r2SCAN+rVV10 run on a shorted capacitor of wurtzite Al0.67Sc0.33N (0001) between Ti-ended TiN(111) electrodes, 8 cation planes thick, ordered alloy with zigzag chains of the rarer cation, rock-salt TiN strained to fit the film, single domain, with Al in place of the metal of the electrode's first plane at its top interface, polarized toward the top interface, at the interface that the polarization points away from (remark: not checked against measurements; the electrode is strained by up to 5.6%) finished: Sc(film)–Ti(electrode) contacts per unit interface area = 14.5 per nm², smallest interatomic separation between film-side Sc and electrode-side Ti = 2.69 Å, average Sc(film)–Ti(electrode) bond length = 3.18 Å